Computed values

[r2SCAN+rVV10] RbBeBr3 (space group C2/m): mean Bader charge on rubidium atoms = 0.86 e, mean Bader charge on beryllium atoms = 1.69 e, mean Bader charge on bromine atoms = -0.85 e
[r²SCAN] Y2Ru (space group P-62m): mean Bader charge on yttrium atoms = 1.35 e, mean Bader charge on ruthenium atoms = -2.70 e
[r²SCAN] NiPd14Pt (space group Amm2): mean Bader charge on nickel atoms = 0.49 e, mean Bader charge on palladium atoms = -0.01 e, mean Bader charge on platinum atoms = -0.31 e
[r²SCAN] NaLiIrF6 (space group P-31c): mean Bader charge on sodium atoms = 0.92 e, mean Bader charge on lithium atoms = 0.92 e, mean Bader charge on iridium atoms = 2.16 e, mean Bader charge on fluorine atoms = -0.67 e
[r²SCAN] La2RuIrGe4 (space group Amm2): mean Bader charge on lanthanum atoms = 1.58 e, mean Bader charge on ruthenium atoms = -0.81 e, mean Bader charge on iridium atoms = -1.26 e, mean Bader charge on germanium atoms = -0.27 e
[r²SCAN] Pd3CuAl4 (space group R3): mean Bader charge on palladium atoms = -2.03 e, mean Bader charge on copper atoms = -0.94 e, mean Bader charge on aluminum atoms = 1.76 e
[r²SCAN] Ba8Pd2Pt (space group C2/m): mean Bader charge on barium atoms = 0.71 e, mean Bader charge on palladium atoms = -1.86 e, mean Bader charge on platinum atoms = -1.98 e
[r2SCAN+rVV10] SrZnCl4 (space group I41/a): mean Bader charge on strontium atoms = 1.65 e, mean Bader charge on zinc atoms = 1.21 e, mean Bader charge on chlorine atoms = -0.72 e
[r²SCAN] Ca2Pd3Sn4 (space group Cmce): mean Bader charge on calcium atoms = 1.37 e, mean Bader charge on palladium atoms = -0.83 e, mean Bader charge on tin atoms = -0.07 e
[r2SCAN+rVV10] C8H14CuN4O8 (space group P21/c): mean Bader charge on copper atoms = 1.24 e, mean Bader charge on carbon atoms = 0.66 e, mean Bader charge on oxygen atoms = -1.26 e, mean Bader charge on nitrogen atoms = -0.80 e, mean Bader charge on hydrogen atoms = 0.48 e
[r2SCAN+U] Cs2CuPdO4 (space group Amm2): mean Bader charge on cesium atoms = 0.87 e, mean Bader charge on copper atoms = 1.21 e, mean Bader charge on palladium atoms = 0.98 e, mean Bader charge on oxygen atoms = -0.98 e
[r²SCAN] Mg5ZnSn (space group P4/mmm): mean Bader charge on magnesium atoms = 1.39 e, mean Bader charge on zinc atoms = -3.76 e, mean Bader charge on tin atoms = -3.17 e
[r2SCAN+rVV10] Rb2BiPuSe4 (space group P2/m): mean Bader charge on rubidium atoms = 0.79 e, mean Bader charge on bismuth atoms = 1.19 e, mean Bader charge on plutonium atoms = 1.75 e, mean Bader charge on selenium atoms = -1.13 e
[r²SCAN] ZrAuAl (space group P-62m): mean Bader charge on zirconium atoms = 1.67 e, mean Bader charge on gold atoms = -3.11 e, mean Bader charge on aluminum atoms = 1.44 e
[r²SCAN] L21 Cu2ZnAl (space group Fm-3m): mean Bader charge on copper atoms = -0.80 e, mean Bader charge on zinc atoms = 0.10 e, mean Bader charge on aluminum atoms = 1.49 e
[r²SCAN] CuPdAsO6 (space group P-31c): mean Bader charge on copper atoms = 1.47 e, mean Bader charge on palladium atoms = 1.58 e, mean Bader charge on arsenic atoms = 2.84 e, mean Bader charge on oxygen atoms = -0.98 e